DFT results

Task: estimate the HSE06 result for InPO4 (indium phosphate) (space group Cmmm, orthorhombic) (shear strain of +1.8% between the [010] and [100] directions).
Answer: calculated E_g 3.14 eV
In experiments on unstrained InPO4 (orthorhombic, Cmcm), the band gap is 4.5 eV.